DFT results

Crystal	Space group	Case	Theory	Remark	Result
filled skutterudite KRu$_{4}$Sb$_{12}$	-	-	r2SCAN	-	formation enthalpy -0.26 eV per atom
Cd5 Hg5 S6 Se2 Te2	No. 82	-	r²SCAN+rVV10	-	magnetization M 0.00 Bohr magnetons per atom
Mn1 Mo1 O6 Te1	No. 18	-	r²SCAN+U+rVV10	-	shear elastic modulus 32 GPa; elastic modulus (E) 83 GPa
Ti$_{2}$VC$_{3}$ (titanium vanadium carbide)	No. 194	-	PBEsol	-	formation enthalpy -0.76 eV per atom
Ge4 O16 Pd3 Pt1 Rb8	No. 81	-	r2SCAN	-	cell volume per atom 21.1 Å3/atom
L10 CoPt	P4/mmm	elements: metals	r2SCAN	-	lowest energy change on exchanging the positions of two dissimilar atoms 0.51 eV
Cd15 Ge8 P32 Pb1 Si8	No. 81	(112) surface plane	r2SCAN	may be polar	surface formation energy 0.78 J m-2
Ni$_{3}$Al$_{2}$Si$_{3}$ (nickel aluminum silicide)	No. 160	(10$\bar{1}$1) surface plane, spin-unpolarized	r2SCAN	-	surface formation energy 1.58 J m-2